Calculated properties

Task: estimate the DFT (r2SCAN) result for a neutral magnesium self-interstitial (Mg_{i}) in Ba2Mg3Al (R-3m) (24-atom supercell, elemental reference states).
Answer: defect formation enthalpy ΔHf 0.47 eV